We ran r2SCAN on PtAl5 [P-3m1] and found that its density is 5.815 g/cm³, its mean distance to the nearest neighbour is 2.712 Å, its lattice constant a is 2.881 Å, its lattice constant c is 13.11 Å and its mean distance from the Pt site to its 12 nearest neighbours is 2.746 Å.
When Ir2Cu2Ag [C2/m] is calculated with r2SCAN, the density is 14.87 g/cm³, the mean distance to the nearest neighbour is 2.644 Å, the lattice constant a is 4.699 Å, the lattice constant b is 2.714 Å, the lattice constant c is 10.96 Å and the β of the conventional cell is 98.19 °.
When LiGaS2 (Pna21) is measured, the density is 2.94 g/cm³ (calculated X-ray density). We ran r2SCAN on LiGaS2 [I-42d] and found that its density is 2.926 g/cm³.
When Cs2BiOF5 [I4mm] is calculated with r2SCAN, the density is 4.785 g/cm³, the mean distance to the nearest neighbour is 2.289 Å, the lattice constant a is 6.504 Å and the mean distance from the Bi site to its first shell of neighbours is 1.932 Å.
We ran r2SCAN on Cr5Ru3 [P4/mmm] and found that its density is 9.505 g/cm³, its mean distance to the nearest neighbour is 2.462 Å, its lattice constant a is 2.870 Å, its lattice constant c is 11.95 Å and its mean distance from the Cr site to its first shell of neighbours is 2.651 Å.
When HfTaNbC3 [P-3m1] is calculated with r2SCAN, the density is 11.68 g/cm³, the mean distance to the nearest neighbour is 2.250 Å, the lattice constant a is 3.195 Å, the lattice constant c is 15.71 Å and the mean distance from the Hf site to its 6 nearest neighbours is 2.294 Å.
When Na2MgH4 [I4/mmm] is calculated with PBEsol, the density is 1.440 g/cm³, the mean distance to the nearest neighbour is 2.015 Å, the lattice constant a is 3.775 Å, the lattice constant c is 12.02 Å and the mean distance from the Na site to its 9 nearest neighbours is 2.595 Å.
When Zn2VO4 (Fd-3m) is measured, the density is 5200 kg/m³ and a = 8.4 Å (spinel). When Zn2VO4 [Fd-3m] is calculated with r2SCAN, the density is 5.544 g/cm³, the mean distance to the nearest neighbour is 1.893 Å, the lattice constant a is 8.381 Å and the mean distance from Zn to its 6 nearest neighbours is 2.097 Å.
We ran r2SCAN on AgAsSe [Pnma] and found that its density is 5.663 g/cm³, its mean distance to the nearest neighbour is 2.438 Å, its lattice constant a is 12.39 Å, its lattice constant b is 4.006 Å, its lattice constant c is 6.186 Å and its mean distance from the As site to its 4 nearest neighbours is 2.519 Å.
When AgCuZnGeS4 [I-4] is calculated with r2SCAN, the density is 4.553 g/cm³, the mean distance to the nearest neighbour is 2.303 Å, the lattice constant a is 5.359 Å, the lattice constant c is 11.12 Å and the mean distance from the Zn site to its 4 nearest neighbours is 2.367 Å.
When La3Ti3Al2C2 [Fmmm] is calculated with r2SCAN, the density is 5.057 g/cm³, the mean distance to the nearest neighbour is 2.489 Å, the lattice constant a is 8.457 Å, the lattice constant b is 9.671 Å, the lattice constant c is 10.25 Å and the mean distance from Ti to its 2 nearest neighbours is 2.124 Å.
We ran r2SCAN on ordered CaAl0.5Ga0.5TaO5 [C2] and found that its density is 5.677 g/cm³, its mean distance to the nearest neighbour is 1.901 Å, its lattice constant a is 6.739 Å, its lattice constant b is 9.000 Å, its lattice constant c is 7.395 Å and its β of the conventional cell is 114.3 °.
We ran r2SCAN on SbAs3N4O4 [P1] and found that its density is 4.017 g/cm³, its mean distance to the nearest neighbour is 1.753 Å, its lattice constant a is 5.073 Å, its lattice constant b is 5.083 Å, its lattice constant c is 7.497 Å and its mean distance from Sb to its 4 nearest neighbours is 1.929 Å.
When Nb3MoV8 [P-4m2] is calculated with r2SCAN, the density is 7.291 g/cm³, the mean distance to the nearest neighbour is 2.635 Å, the lattice constant a is 5.009 Å, the lattice constant c is 7.101 Å, the mean distance from Nb to its 16 nearest neighbours is 2.975 Å and the mean distance from Mo to its 16 nearest neighbours is 2.963 Å.
We ran PBEsol on TbMn2B2 [I4/mmm] (remark: not the ground state) and found that its density is 8.631 g/cm³, its mean distance to the nearest neighbour is 2.242 Å, its lattice constant a is 3.442 Å, its lattice constant c is 9.430 Å and its mean distance from the Mn site to its 4 nearest neighbours is 2.155 Å.
We ran r2SCAN on Mg2AsI [R3m] and found that its density is 3.799 g/cm³, its mean distance to the nearest neighbour is 2.738 Å, its lattice constant a is 4.107 Å, its lattice constant c is 22.48 Å and its mean distance from the Mg site to its 3 nearest neighbours is 2.671 Å.
We ran r2SCAN on Ag3Zn [I4/mmm] and found that its density is 9.805 g/cm³, its mean distance to the nearest neighbour is 2.845 Å, its lattice constant a is 4.023 Å, its lattice constant c is 8.140 Å and its mean distance from the Zn site to its 12 nearest neighbours is 2.856 Å.
When ordered BaSe0.5Te0.5 [P4/mmm] is calculated with r2SCAN, the density is 4.930 g/cm³, the mean distance to the nearest neighbour is 3.434 Å, the lattice constant a is 4.857 Å, the lattice constant c is 6.872 Å and the mean distance from the Ba site to its 6 nearest neighbours is 3.435 Å.
When Na2TlCl3 [Immm] is calculated with r2SCAN, the density is 3.756 g/cm³, the mean distance to the nearest neighbour is 2.827 Å, the lattice constant a is 4.079 Å, the lattice constant b is 6.090 Å, the lattice constant c is 12.70 Å and the mean distance from the Na site to its 6 nearest neighbours is 2.911 Å.
When SrLaAg2Ga2 [P-3m1] (ε_[11-20] = -1.2%, uniaxial) is calculated with r2SCAN, the density is 6.361 g/cm³, the mean distance to the nearest neighbour is 2.884 Å and the shortest distance from Sr to its first shell of neighbours is 3.420 Å.
When SrPdCd [P-6m2] is calculated with r2SCAN, the density is 6.412 g/cm³, the mean distance to the nearest neighbour is 2.940 Å, the lattice constant a is 4.680 Å, the lattice constant c is 4.184 Å and the mean distance from the Cd site to its 3 nearest neighbours is 2.702 Å.
We ran HSE06 on RbAgSe [P63/mmc] and found that its density is 4.964 g/cm³, its mean distance to the nearest neighbour is 2.976 Å, its lattice constant a is 4.575 Å, its lattice constant c is 10.05 Å and its mean distance from the Se site to its 3 nearest neighbours is 2.641 Å.
We ran r2SCAN on MgScInGa [Pmmm] and found that its density is 5.296 g/cm³, its mean distance to the nearest neighbour is 3.012 Å, its lattice constant a is 4.204 Å, its lattice constant b is 4.315 Å, its lattice constant c is 4.388 Å and its mean distance from the Ga site to its 12 nearest neighbours is 3.042 Å.
We ran r2SCAN on YNiInSi2 [I-4m2] and found that its density is 6.028 g/cm³, its mean distance to the nearest neighbour is 2.556 Å, its lattice constant a is 4.005 Å, its lattice constant c is 10.94 Å and its mean distance from the In site to its 4 nearest neighbours is 2.551 Å.
We ran r2SCAN on In4AsBi3 [Pmm2] and found that its density is 6.734 g/cm³, its mean distance to the nearest neighbour is 2.793 Å, its lattice constant a is 4.656 Å, its lattice constant b is 9.334 Å, its lattice constant c is 6.588 Å and its mean distance from In to its 4 nearest neighbours is 2.857 Å.
Experimentally, K4OBr2 (I4/mmm) has a = 5.145, c = 16.527 Å (anti-K2NiF4 type). We ran HSE06 on K4OBr2 [I4/mmm] and found that its density is 2.461 g/cm³, its mean distance to the nearest neighbour is 2.795 Å, its lattice constant a is 5.190 Å, its lattice constant c is 16.64 Å and its mean distance from the K site to its first shell of neighbours is 2.584 Å.
We ran r2SCAN on Zr5Co4Cu [P4/mmm] and found that its density is 7.800 g/cm³, its mean distance to the nearest neighbour is 2.743 Å, its lattice constant a is 3.194 Å, its lattice constant c is 15.76 Å and its mean distance from the Zr site to its first shell of neighbours is 2.839 Å.
When ordered Hf0.75Zr0.25O2 [P-43m] is calculated with r2SCAN, the density is 9.509 g/cm³, the mean distance to the nearest neighbour is 2.092 Å, the lattice constant a is 5.089 Å and the mean distance from the Zr site to its 4 nearest neighbours is 2.030 Å.
We ran r2SCAN on NaBa2TaO5 [Immm] and found that its density is 5.993 g/cm³, its mean distance to the nearest neighbour is 2.256 Å, its lattice constant a is 4.012 Å, its lattice constant b is 6.310 Å, its lattice constant c is 12.23 Å and its mean distance from the Na site to its 10 nearest neighbours is 3.076 Å.
We ran r2SCAN on BaNiRhP2 [I-4m2] and found that its density is 6.215 g/cm³, its mean distance to the nearest neighbour is 2.514 Å, its lattice constant a is 3.946 Å, its lattice constant c is 12.39 Å and its mean distance from the Ni site to its 4 nearest neighbours is 2.296 Å.
We ran r2SCAN on In2S2Se [Imm2] and found that its density is 4.459 g/cm³, its mean distance to the nearest neighbour is 2.516 Å, its lattice constant a is 3.979 Å, its lattice constant b is 12.35 Å, its lattice constant c is 5.650 Å and its mean distance from the In site to its 4 nearest neighbours is 2.519 Å.
We ran r2SCAN on HfTaAsP [P63mc] and found that its density is 10.88 g/cm³, its mean distance to the nearest neighbour is 2.542 Å, its lattice constant a is 3.687 Å, its lattice constant c is 12.07 Å and its mean distance from the Ta site to its 6 nearest neighbours is 2.588 Å.